Calculated properties

According to DFT-r2SCAN, Sc4Pd5Pt4 in I4/m has a unscreened plasma energy of free electrons of 3.39 eV, a lowest plasmon of 10.99 eV, a sunlight absorbed by an opaque piece of 44 %, a daylight through a 10 nm film of 23 %, a width of hyperbolic range of 0.00 eV and a mean interband ε2 from 800 to 2500 nm of 32.
According to DFT-r2SCAN, PtZn5 in C2/m has a unscreened plasma energy of free electrons of 7.63 eV, a least unscreened plasma energy over polarisations of 7.20 eV, a lowest plasmon of 14.05 eV, a plasmonic quality −ε1/ε2 at 633 nm of 0.61, a sunlight absorbed by an opaque piece of 27 % and a daylight through a 10 nm film of 20 %.
At the DFT-r2SCAN level, Mg4IrGe in C2/c shows an interband ε2 (0.5 eV) of 42, an interband ε2 (0.75 eV) of 27, an interband ε2 (1 eV) of 24, an interband ε2 (1.25 eV) of 26, an interband ε2 (1.5 eV) of 25 and an interband ε2 (2 eV) of 21.
At the DFT-r2SCAN level, La3Si4 in Immm shows a volume of 24.0 Å³/atom.
According to DFT-HSE06, LiBiSn2Se4 in P2/m has a calculated band gap with spin-orbit coupling of 0.14 eV.
According to DFT-HSE06, TlSnHF6 in P1 has a calculated least direct gap of 5.75 eV, a calculated band gap with spin-orbit coupling of 5.44 eV and a calculated least direct gap with spin-orbit coupling of 5.69 eV.
At the DFT-r2SCAN level, Pt5Cu3 in R-3m shows an interband ε2 (0.5 eV) of 104, an interband ε2 (0.75 eV) of 53, an interband ε2 (1 eV) of 39, an interband ε2 (1.25 eV) of 30, an interband ε2 (1.5 eV) of 24 and an interband ε2 (2 eV) of 16.
According to DFT-r2SCAN, Hf2ZrCo2Pd2As4 in Pm has a largest spin moment within a sphere of 0.97 μB.